Compound, Symmetry, Method, Result
PbS2, #129, PET-OMat-S (machine-learned potential), volume 22.9 Å³/atom
AgNi2InSb, #156, r²SCAN, bulk modulus 115 GPa
RuNiCu5Al, #25, r²SCAN, longest distance from Al to its first shell of neighbours 2.611 Å
YSc4InN6, #156, MACE-MPA-0 (machine-learned potential), lowest optical phonon at the zone centre (negative if imaginary) 79.31 cm⁻¹